Simulation summary

We ran r2SCAN on Ba<sub>2</sub>CaPdO<sub>6</sub> in Fm-3m, no. 225 and found that its real part of the dielectric function at 633 nm is 2.6 and its ε<sub>2</sub> at 633 nm is 0.04.

We ran r²SCAN+SOC on BaAcGaS<sub>4</sub> in P2<sub>1</sub>/m, no. 11 and found that its energy separation of the spin-split valence bands is 0.00 meV, its spin-splitting coefficient α<sub>VB</sub> is 0.00 eV Å, its SOC-induced conduction-band spin splitting is 0.00 meV and its conduction-band spin-splitting coefficient α is 0.00 eV Å.